HSE06-D3(BJ)//r2SCAN+rVV10 with a ωB97M-V cluster correction gives the etch step (*O)3SiF + CF4(g) → (*O)2SiF2 + *OCF3 (CF4 breaking the Si-O back bond) on amorphous SiO2 with 4.1 OH per nm² (at the Si that starts bonded to F at 1.58, O at 1.60, O at 1.61 and O at 1.63 Å, whose 1.63 Å bond breaks, 1.45 nm² cell) (remark: not checked against measurements; one patch of a glass that a learned potential made; one site of one small amorphous model; the reference surface relaxed to a lower form; the surface is metastable, as it has a lower form) a ΔE_ads prior to reaction (< 0 when bound) of -0.27 eV and an energy change on forming the product from the separated reactants of -1.38 eV.
r2SCAN+rVV10 on rescaled r2SCAN geometries predicts that helium at an interstitial site (He_{i}) in Ru2Al3 (space group No. 139) (under 1 bar of He, if no compound forms) (remark: not checked against measurements) has a log₁₀ solubility of He (He/host atomic ratio) at 100 °C of -65.7, a log₁₀ solubility of He (He/host atomic ratio) at 400 °C of -39.4 and a log₁₀ solubility of He (He/host atomic ratio) at 800 °C of -27.2.